Simulation summary

2H-MoSe2 (P63/mmc) with Br on 1.56% of the Se sites (5.0×10²⁰ cm⁻³), bulk layered crystal, periodic array of neutral dopants, at the undoped r2SCAN+rVV10 lattice / r2SCAN on r2SCAN+rVV10 geometries (remark: not checked against measurements) / Δ(E_F − E_CBM) on switching on spin-orbit coupling for the pristine host in the rigid-band approximation (RBA) at the same n-type carrier density: 0.000 eV
gaseous WCl5, 10 Pa in N2 carrier gas at 100 Pa / ωB97M(2)//PBE0-D3(BJ) (remark: not checked against measurements; spin-orbit coupling is treated only roughly; a ground state's spin is unsure) / equilibrium monomer fraction at 100 °C (log10, fraction of formula units): 0.0 / equilibrium monomer fraction at 200 °C (log10, fraction of formula units): 0.0 / equilibrium monomer fraction at 300 °C (log10, fraction of formula units): 0.0 / equilibrium monomer fraction at 400 °C (log10, fraction of formula units): 0.0
gas-phase dissociative electron attachment e⁻ + ReO3(OMe) → ReO3 + OCH3⁻ / r2SCAN-D4//ωB97X-D3(BJ) (remark: not checked against measurements) / thermochemical threshold at 0 K: 2.84 eV
an isolated pair of neutral Ne and Cd atoms, lowest electronic state found, spin-unrestricted / scalar-relativistic r2SCAN / expectation value of the S² operator with the atoms 1.1 Å apart: 0.00 / expectation value of the S² operator with the atoms 1.2 Å apart: 0.00 / expectation value of the S² operator with the atoms 1.3 Å apart: 0.00 / expectation value of the S² operator with the atoms 1.4 Å apart: 0.00 / expectation value of the S² operator with the atoms 1.5 Å apart: 0.00 / expectation value of the S² operator with the atoms 1.6 Å apart: 0.00
β-Ga2O3 (C2/m) with Ta on 4.17% of the Ga sites (1.6×10²¹ cm⁻³), periodic array of neutral dopants, site beside 6 O, at the undoped r2SCAN lattice, no spin-orbit coupling / HSE06 on r2SCAN geometries (remark: not checked against measurements) / theoretical average majority-spin in-gap impurity band energy relative to the VBM: 3.65 eV / theoretical in-gap impurity band minimum above the VBM (majority spin): 3.57 eV / theoretical majority-spin in-gap impurity band maximum above the valence band edge: 3.70 eV / in-gap impurity band filling (majority spin): 100 % / proportion of the impurity-induced majority-spin gap states residing on tantalum: 78 % / contribution of the atoms neighboring Ta to the majority-spin in-gap impurity band: 10 %
InGaZnO4 (P2/m, No. 10), zinc-on-gallium antisite, Ga and Zn ordered in rows, charge +1, spin 1, about Cs symmetry, nucleus: Zn with 5 O at 1.93 to 2.18 Å, part of the defect, 2.07 Å from the atom with the most spin / HSE06 / N↑ − N↓ in the atom's Voronoi cell: -0.003 electrons / s-orbital spin population in the atom's PAW sphere: -0.007 electrons / p-projected spin magnetization within the atom's PAW sphere: -0.009 electrons / d-projected spin magnetization within the atom's PAW sphere: 0.014 electrons
substitutional N on an O site with added H near the amorphous HfO2/amorphous InGa3Zn2O8 interface, depth in a-InGa3Zn2O8 = 6.4 Å, relative to interface 1 / HISS (remark: one site in one model; a metastable level in HSE06; the passivant doesn't stay bonded at the defect; includes a wider rearrangement of the stack; its depth differs with its charge; the same calculation in HSE06 missed its lab check) / (+2/+1) charge transition level above the a-InGa3Zn2O8 VBM: 2.19 eV
zincblende BP, magnesium atom occupying a boron lattice site / HSE06 (remark: a charge may not be stable; not checked against measurements) / charge-state transition level (+1/0) referenced to the VBM: 0.11 eV / charge-state transition level (+1/0) under the CBM: 1.85 eV
adsorbate-free TiN(100) paired with non-crystalline SiO2 bearing 4.1 OH per square nanometre, initial uptake of (1-ethyl-1,4-cyclohexadiene)(ethylbenzene)ruthenium after the inhibitor aniline (100 Pa; a full layer wherever it stays), precursor supplied at 10 Pa / transition-state theory on optB88-vdW//r2SCAN+rVV10 (no better than guessing on published processes) (remark: r2SCAN+rVV10 missed its lab check on sticking probabilities; first steps on ideal surfaces, not a film's selectivity; one patch of a glass that a learned potential made; the reference surface relaxed to a lower form; the slab has a lower form; this approach missed its lab check on selectivity; uptake on SiO2 is rough; uptake on TiN(100) is rough) / lg of the uptake rate on TiN(100) relative to that on SiO2, at 150 °C: -68.1
+2 charge state of a peroxide created by self-trapping of holes in a-Ga-Zn-O (Ga-to-Zn ratio of 1 to 1), within a few Å of an O site at E_V, initial d(O–Zn) = 1.90, 1.91, 1.93 Å / DD-PBE0 (remark: a learned potential made the glass; not checked against measurements, and a related check on crystals missed; a single hole may be bound too weakly; one site in one model) / effective correlation energy U_eff: -0.62 eV
Ge–Si bond cleavage in Ge(SiH3)(OH)2-SiH3 (a cluster model of SiGe) by HF together with H3O⁺ in aqueous solution, explicit solvation by 3 extra waters, 1 molar etchant in preassociated form, associative channel / PBE0-D3(BJ)/SMD//B3LYP-D4 (remark: this method missed its lab check) / Gibbs free energy of the reactant complex relative to the separated reactants at 25 °C: 3.1 kJ/mol / G_rel of the Ge–F bond-forming, H-transfer transition state TS1 (25 °C, zero at separated reactants): 19.8 kJ/mol / Gibbs free energy at 25 °C of adduct intermediate Int1 referenced to the infinitely separated reactants: 6.0 kJ/mol / ΔG(IM2) relative to isolated reactants (bond cleaved, new group on central atom, T = 25 °C): 158.2 kJ/mol / product-complex free energy at 25 °C, referenced to the free reactants: -13.4 kJ/mol
interstitial H near the interface of SiO2 on Si(111), 0.1 Å into the amorphous SiO2 from interface 2, bonded to 2 Si at charge +1, bonded to 1 Si at charge -1 / HISS (remark: one site in one model; shallow levels aren't counted) / thermodynamically stable charge state with the Fermi level at the Si valence band maximum: 1 e / stable charge state at the Si CBM: -1 e
one Pd atom on free-standing monolayer 1H-MoS2 with one S vacancy in the upper face, where it lands from above, in a periodic sheet of 80 atoms / r2SCAN+rVV10 / HOMO level, with the atom-side vacuum level as zero: -6.00 eV / LUMO energy relative to the vacuum level on the atom's side: -4.47 eV
dissociation of adsorbed MoO(OH)Cl2 into adsorbed MoO2Cl2 and H on Mo(110) / rev-vdW-DF2 (remark: this method puts whole depositions too far uphill) / ΔE of reaction with adsorbates at infinite separation: -1.04 eV
a single Co adatom on Cu(111) / r2SCAN+rVV10 (remark: this method missed its lab check on metal adatoms) / E_ads (vs. isolated atom, negative = bound): -3.142 eV
HF2⁻-mediated Ge–O bond scission in the GeO2 model cluster GeCl3-OGeH3 in water, extra explicit waters: 3, etchant: 1 M, mechanism: associative / LC-ωPBE-D3(BJ)/SMD//B3LYP-D4 (remark: this method missed its lab check; the change with temperature is unreliable; rough, as its top isn't a saddle) / lg(k/s⁻¹) per bond from Eyring theory at 80 °C and c(etchant) = 1 mol/L: 5.4
InP (F-43m) at a substitutional Ge doping level of 7.3×10²⁰ cm⁻³ (In-site dopant fraction x = 3.7%), periodic doping, neutral charge state, lattice vectors held at pristine r2SCAN+rVV10 values, SOC off / HSE06 on r2SCAN geometries (remark: this method missed its lab check) / optical bandgap increase with E_F raised rigidly in the undoped host bands to give the same electron count: 1.114 eV / m*_opt (undoped host, rigid bands, same electron concentration): 0.273 m₀ / unscreened plasma energy of the undoped host in the rigid-band approximation at the same electron concentration: 1.92 eV
near-interface Si dangling bond backed by three N, Si3N4 on the polar faces of GaN, 5.1 Å into the amorphous Si3N4 from interface 2, the N face, (000-1), of GaN against Si3N4, Fermi level at the VBM of GaN, against H2 molecules / HSE06 (remark: one site in one model; not checked against measurements) / formation energy of the charge state +1 defect from the hydrogen-passivated site: 0.14 eV / formation energy of the charge state 0 defect from the hydrogen-passivated site: 1.73 eV / formation energy of the charge state -1 defect from the hydrogen-passivated site: 4.65 eV
amorphous In-Ga-Zn oxide (In:Ga:Zn = 3:1:2), Zn atom (neighbours O at 1.90, 1.99 and 2.09 Å; H at 1.65 Å; nearest metal Zn at 2.77 Å; 1.65 Å from the defect) at an O vacancy holding one H (charge +1; as H on metal; the missing O was bonded to 1 In, 1 Ga and 2 Zn; nearest metals Zn at 2.0 Å, Zn at 2.0 Å, In at 2.5 Å, Ga at 2.9 Å and Ga at 3.2 Å) / r2SCAN (remark: such values missed their lab check; a learned potential made the glass) / zinc-67 quadrupolar coupling C_Q: 19.6 MHz / η_Q: 0.49
free-standing InSe monolayer with B at the Se site / rev-vdW-DF2 (remark: not checked against measurements) / formation energy when neutral (from α-B and solid Se): 4.26 eV
Pt (Fm-3m, No. 225), interstitial carbon (C_i) diffusion / RPBE + harmonic transition-state theory on rescaled r2SCAN geometries and vibrations (remark: the same calculation in r2SCAN missed its lab check on diffusivities; run without spin, though r2SCAN would give the crystal moments) / log10 of the diffusion coefficient in m²/s at 100 °C: -20.1 / log10 of the diffusion coefficient in m²/s at 400 °C: -13.9 / log10 of the diffusion coefficient in m²/s at 800 °C: -11.0 / activation energy for diffusion from the Arrhenius slope at 400 °C: 1.03 eV / log10 of the diffusion pre-exponential factor D_0 (m²/s) at 400 °C: -6.2
TiI4 on the 0.25 ML fcc-O (2×2) precovered Ir(111) surface, 0.98 intact molecules per nm² / r2SCAN+rVV10 (remark: not checked against measurements; at best metastable, as a reacted form is lower in r2SCAN+rVV10; a bond of the surface opens) / adsorption energy E_ads (negative = exothermic): -4.35 eV
zincblende AlP (F-43m, No. 216), copper atom occupying an aluminum lattice site, q = -2 / r2SCAN / isotropic on-site force constant of Cu: 5.6 eV/Å²
amorphous WO3 with 4.1 OH per nm² (a model of tungsten's native oxide), reaction O-H* + MoOF4 → O-MoOF3* + HF, 1.46 nm² cell / optB88-vdW//r2SCAN+rVV10 (remark: r2SCAN+rVV10 missed its lab check on barriers; an unconfirmed saddle; one patch of a glass that a learned potential made) / activation barrier from the adsorbed state: 0.35 eV / E_TS − E(separated reactants): -0.64 eV
fragmentation of an isolated TaF2(NH2) molecule into TaF2⁻ and NH2 upon electron attachment / B2GP-PLYP-D3(BJ)//ωB97X-D3(BJ) (remark: not checked against measurements; a ground state's spin is unsure) / thermochemical threshold at 0 K: 3.18 eV
hexagonal La2O3 (P-3m1, No. 164), bismuth atom occupying a lanthanum lattice site, ground-state configuration in each charge state / HSE06 (remark: not checked against measurements) / lowest eigenvalue of the elastic dipole tensor in charge state 0 (positive for lattice expansion): -0.2 eV / P_2 (q = 0), elastic dipole tensor eigenvalue with P_1 ≤ P_2 ≤ P_3 (positive for expansion): -0.2 eV / elastic dipole tensor, max. principal value (q = 0, > 0 for expansion): 0.4 eV
gas-phase dissociative ionization e⁻ + Si(NMe2)3(OH) → Si(NMe2)3 + OH⁺ + 2 e⁻ / ωB97M-V//ωB97X-D3(BJ) (remark: not checked against measurements) / thermochemical threshold at 0 K: 18.77 eV
N2_Te defect in free-standing single-layer 2H-MoTe2 / rev-vdW-DF2 (remark: such values missed their lab check) / charge-state transition level (0/-1) referenced to the VBM: 0.88 eV / charge-state transition level (0/-1) under the CBM: 0.23 eV / (0/-1) transition level referenced to vacuum: -4.20 eV
2×1-reconstructed Si(100) slab with both atoms of every dimer singly H-terminated, C atom (in C6H10; bonded to 3 H and C; one of 2 alike) of reacted 3-hexyne (inserted into a surface Si-Si bond), surface concentration Γ = 0.85 nm⁻² / r2SCAN ΔSCF on r2SCAN+rVV10 geometries (remark: other products may be lower) / C 1s binding energy (referenced to the vacuum level of the adsorbate-free surface, calibrated to one measured line): 289.54 eV
wurtzite-type AlN containing Si at 6.25% of cation sites and charge-balancing cation vacancies at 2.08% of cation sites, (0001) thin film under +1% biaxial strain, one quasirandom Al44Si3N48 supercell / r2SCAN+rVV10 (remark: not checked against measurements) / basal-plane static dielectric constant at fixed strain: 8.09 / κ_33 (static, fixed strain): 9.51
rhombohedral MoS2, hydrogen atom occupying a sulfur lattice site, 3a site, CN = 3 (Mo), d_avg = 2.40 Å / r2SCAN+rVV10 with HSE06 band edges (remark: such peaks were too low in GaN; this method missed its lab check on levels) / E_em (radiative h⁺ capture, initial charge -1): 0.74 eV
amorphous Si44N62H26 (a model of SiN:H at 20 at.% H concentration), one CO molecule, closest guest–host pair C···H at 2.24 Å, in one cell's bottleneck centred 1.66 Å from the nearest atom of the glass without the guest / r2SCAN+rVV10 (remark: not checked against measurements; the glass is a bond-switching model; bonds of the glass change; for the intact gas, which may also react with the glass; the gas reacts beyond the saddle) / permeation barrier (highest point on the lowest-barrier path through the glass, relative to the free gas): 2.59 eV / overall diffusion barrier along the optimal minimum-energy path (MEP) through the glass, referenced to the lowest-energy site: 2.27 eV / zero-point contribution to the permeation barrier: 0.07 eV